Simulation summary

According to harmonic transition-state theory on rev-vdW-DF2, the reaction Al(C2H5)3* → Al(C2H5)2* + C2H5* on Al-terminated RuAl(100) precovered with 7.4 CO per nm² (1.07 nm² cell) (remark: this method missed its lab check on clean surfaces' barriers; the layer rearranges into a lower form than its reference; the barrier may be too high, as the path starts above the reactants' lowest state; the surface itself rearranges; the layer rearranges into a higher form than its reference, and a lower one may exist; an earlier saddle may be higher; may be too fast, as any rise to the separated fragments isn't counted) has a log10 k$_{fwd}$ (s⁻¹) at 200 °C of 5.2, a log10 k$_{fwd}$ (s⁻¹) at 300 °C of 6.5 and a log10 k$_{fwd}$ (s⁻¹) at 400 °C of 7.4.
At the harmonic transition-state theory on rev-vdW-DF2 level, the reaction SiH3N(CH3)2* → SiH2N(CH3)2* + H* on Si-terminated MnP-type RhSi(011) (axes b < a < c) precovered with 10.1 F per nm² (1.58 nm² cell) (remark: this method missed its lab check on clean surfaces' barriers; the surface itself rearranges; the layer rearranges into a lower form than its reference; it may split as it lands; the layer has a lower arrangement that the search missed; counts from the reactant's rearranged layer; may include a further rebuilding of the surface; may be too fast, as any rise to the separated fragments isn't counted) shows a log10 k$_{fwd}$ (s⁻¹) at 200 °C of 11.0, a log10 k$_{fwd}$ (s⁻¹) at 300 °C of 11.3 and a log10 k$_{fwd}$ (s⁻¹) at 400 °C of 11.5.